Calculated properties

amorphous InGaZnO4 of low density (5.24 g/cm³), Ga atom (bonded to 4 O; 2.78 Å from the defect) at an O vacancy holding one H (charge -1; as H on metal; the missing O was bonded to 2 In and 2 Zn; nearest metals In at 1.7 Å, Zn at 1.8 Å, In at 2.1 Å, Zn at 2.3 Å and Ga at 3.4 Å); DFT (r2SCAN) (remark: such values missed their lab check; a learned potential made the glass; it may ionize in a larger cell; metals trap two of the electrons, and in HSE06 such forms are almost never as stable as charge +1); quadrupole coupling C_Q of ⁷¹Ga: 25.5 MHz; field-gradient asymmetry η: 0.86
amorphous Ga-Zn mixed oxide with a molar Ga-to-Zn ratio of 1:1, Ga atom (bonded to 4 O at 1.83 to 1.85 Å), quenched, defect-free, sample ID 1; LAK on r²SCAN geometries (remark: such values missed their lab check; a learned potential made the glass); quadrupole coupling C_Q of ⁷¹Ga: -16.4 MHz
amorphous Ga2O3, Ga atom (bonded to 4 O and 1 H; to 4 O without the defect; 1.75 Å from the defect) at interstitial H (charge -1; as H on metal; nearest metals Ga at 1.7 Å, Ga at 1.8 Å, Ga at 2.6 Å, Ga at 3.2 Å and Ga at 3.4 Å); DFT (r2SCAN) (remark: such values missed their lab check; a learned potential made the glass; usually not the lowest form at this charge); quadrupole coupling C_Q of ⁷¹Ga: 14.2 MHz; field-gradient asymmetry η: 0.27
amorphous In-Ga mixed oxide with a molar In-to-Ga ratio of 3:1, Ga atom (bonded to 4 O; 3.82 Å from the defect) at an O vacancy (charge 0; the missing O was bonded to 3 In and 1 Ga; nearest metals In at 1.9 Å, In at 2.2 Å, In at 2.5 Å, Ga at 3.1 Å and Ga at 3.5 Å); LAK on r²SCAN geometries (remark: such values missed their lab check; a learned potential made the glass; it may ionize in a larger cell; includes a lasting rearrangement of the glass); quadrupole coupling C_Q of ⁷¹Ga: -8.6 MHz